compound & system & functional & remark & activation barrier (from the adsorbed state) [eV] & transition-state energy (relative to the separated reactants) [eV] & reverse barrier (from the adsorbed products) [eV] \\
\hline
amorphous SiO$_2$ (4.1 OH/nm²) & etch step (*O)SiF3 + HF(g) → *OH + SiF4(g) (HF breaking the last Si-O back bond; once the site has reacted with 2 HF), initial Si site coordination: 3 F at 1.57/1.57/1.57 Å + 1 O at 1.59 Å, A$_{cell}$ = 1.45 nm² & ωB97M-V//r2SCAN+rVV10 with a CCSD(T) cluster correction & r2SCAN+rVV10 missed its lab check on barriers; one patch of a glass that a learned potential made; one site of one small amorphous model; the surface is metastable, as it has a lower form & 1.55 & 0.85 & 1.13 \\